Simulation summary

Formula & Space group & System & Theory & Remark & Result \\
\hline
Ir21Al2Cd & Immm, No. 71 & - & PET-MAD-S 1.6 (machine-learned potential) & - & enthalpy of formation -0.1 eV atom⁻¹ \\
AgCl & P42/mnm & (110) surface, 17.5 Å film & HISS & doubtful: it includes the strain energy of another functional's geometry & surface energy 0.3 J/m2 \\
ferroelectric lithium tantalate & - & point defect Fe_{Li}, 1 out of 8 & r²SCAN & doubtful: the run may have ended in a false, metastable or unconverged electronic or spin state & doped-site bond distance d_avg, averaged over the 6 nearest neighbours 2.148 angstrom \\
Ga3AlN3P & R3m, No. 160 & - & TM & - & enthalpy of formation -0.5 eV atom⁻¹ \\